DFT results

The point defect Bi(Nb)× in cubic niobium bismuth antimonide (Nb6BiSb) (space group No. 200) (32-atom supercell, referenced to the pure elements) was studied in DFT-PBEsol, where its defect formation energy equals 2.83 eV.
Within SevenNet-0+D3(BJ) (machine-learned potential), a neutral P vacancy in Li2TaPO6 (space group R3) (40-atom cell, from the pure elements) is found to have a defect formation energy of 13.70 eV.
A neutral Mo interstitial in Mo4SSe7 (space group P3m1) (36-atom cell, from the pure elements) was studied in r2SCAN+rVV10, where its defect formation energy equals 4.24 eV.
The point defect S(Se)× in triclinic Pb4S2SeTe (space group No. 2) (32-atom supercell, referenced to the pure elements) was studied in DFT-PBE (remark: doubtful: it includes the strain energy of another functional's geometry), where its defect formation energy equals 0.02 eV.
Within r2SCAN+rVV10, the point defect V(S)× (site 2 of 2) in trigonal Al4TeSeS2 (space group No. 156) (72-atom supercell, referenced to the pure elements) (remark: doubtful: it includes the strain energy of another functional's geometry) is found to have a defect formation energy of 4.41 eV.
Within DFT-PBE, the point defect O(i)× in rhombohedral magnesium zinc oxide (Mg3ZnO4) (space group No. 166) (32-atom supercell, referenced to the pure elements) is found to have a defect formation energy of 2.38 eV.
Within DFT-PBEsol, the point defect V(Al)× (site 4 of 5) in monoclinic indium aluminum nitride (InAl5N6) (space group No. 8) (36-atom supercell, referenced to the pure elements) (remark: doubtful: the cell isn't fully relaxed) is found to have a defect formation energy of 9.29 eV.
Within optB86b-vdW, the point defect Pt(Ti)× in trigonal titanium platinum sulfide (TiPtS4) (space group No. 164) (24-atom supercell, referenced to the pure elements) (remark: doubtful: it includes the strain energy of another functional's geometry) is found to have a defect formation energy of 3.48 eV.
Within MACE-MPA-0 (machine-learned potential), the point defect V(Hf)× in rock-salt HfC (space group No. 225) (32-site supercell, μ_C at the C-rich limit) is found to have a defect formation energy of 5.98 eV.
Within DFT-PBEsol, the point defect V(S)× (next to 1 As, 2 Cu and 1 Pt) in orthorhombic CuPtAsS2 (space group No. 36) (30-atom supercell, referenced to the pure elements) is found to have a defect formation energy of 2.14 eV.
Within PET-OMat-S+D3(BJ) (machine-learned potential), the point defect V(Sn)× (site 1 of 3) in trigonal tin germanide (Sn3Ge5) (space group No. 156) (32-site supercell, μ_Sn at the Sn-rich limit) is found to have a defect formation energy of 1.92 eV.
The point defect V(Li)× (next to 4 Li, 3 Mg and 3 Si) in rhombohedral lithium calcium magnesium silicide (Li4CaMgSi2) (space group No. 160) (32-atom supercell, referenced to the pure elements) was studied in DFT-PBEsol, where its defect formation energy equals 0.48 eV.
The point defect Zn(i)× in trigonal cadmium zinc oxide (CdZn5O6) (space group No. 156) (36-atom supercell, referenced to the pure elements) was studied in optB88-vdW (remark: doubtful: it includes the strain energy of another functional's geometry), where its defect formation energy equals 0.98 eV.
Within LAK, the point defect Pt(Si)× in orthorhombic hafnium platinum silicide (HfPtSi) (space group No. 62) (24-atom supercell, referenced to the pure elements) (remark: doubtful: it includes the strain energy of another functional's geometry) is found to have a defect formation energy of 1.09 eV.
The point defect S(i)× in monoclinic MoW2S5Te (space group No. 8) (27-atom supercell, referenced to the pure elements) was studied in DFT-PBE (remark: doubtful: it includes the strain energy of another functional's geometry), where its defect formation energy equals 2.91 eV.
Within DFT (LDA), the point defect Vac(Ti)× (next to 6 N) in trigonal VTi2CN2 (space group No. 156) (24-atom supercell, referenced to the pure elements) (remark: doubtful: it includes the strain energy of another functional's geometry) is found to have a defect formation energy of 4.39 eV.
The point defect V(S)× (site 1 of 4) in rhombohedral niobium tungsten sulfide (NbWS4) (space group No. 160) (24-atom supercell, referenced to the pure elements) was studied in SevenNet-0 (machine-learned potential) (remark: doubtful: it includes the strain energy of another functional's geometry), where its defect formation energy equals 3.02 eV.
A neutral Si interstitial in MgAg2SiS4 (space group I-4) (32-atom cell, from the pure elements) was studied in DFT-PBE (remark: doubtful: it includes the strain energy of another functional's geometry), where its defect formation energy equals 2.90 eV.
The point defect Sn(Pt)× in trigonal tin platinum telluride (SnPt2Te6) (space group No. 164) (36-atom supercell, referenced to the pure elements) was studied in PET-MAD-S 1.6 (machine-learned potential), where its defect formation energy equals 1.09 eV.
Within SCAN, the point defect H(i)× in monoclinic Ge3Si13 (space group No. 8) (32-site supercell, μ_Ge at the Ge-rich limit) (remark: doubtful: it includes the strain energy of another functional's geometry) is found to have a defect formation energy of 1.58 eV.
The point defect Co(Au)× in tetragonal intermetallic Zr4CoAu (space group No. 97) (24-atom supercell, referenced to the pure elements) was studied in PET-OMat-S (machine-learned potential), where its defect formation energy equals 0.23 eV.
Within MACE-MPA-0 (machine-learned potential), the point defect V(Pt)× in tetragonal platinum nickel silicide (PtNiSi) (space group No. 119) (24-atom supercell, referenced to the pure elements) is found to have a defect formation energy of 2.36 eV.
Within DFT (LDA), the point defect V(C)× in 3C-SiC (space group No. 216) (54-site supercell, μ_C at the C-rich limit) (remark: doubtful: it includes the strain energy of another functional's geometry) is found to have a defect formation energy of 4.39 eV.
The point defect V(Ge)× in hexagonal GeO2 (27-site supercell, μ_O at the O-rich limit) was studied in SevenNet-0 (machine-learned potential), where its defect formation energy equals 6.82 eV.